According to GGA-PBEsol, IrNi3 (C2/m) has a magnetic moment of 0.41 μB per atom.

According to HSE06 hybrid DFT, FeIr4 (C2/m) (-3% biaxial strain in the (001) plane) has a magnetic moment of 0.00 μB per atom.

At the WC level, Co3Ni4 (R3) (+3% shear strain between [1-100] and [0001]) shows a magnetic moment of 1.06 μB per atom.

According to r2SCAN meta-GGA, cubic CaRuO3 has a magnetic moment of 0.41 μB per atom.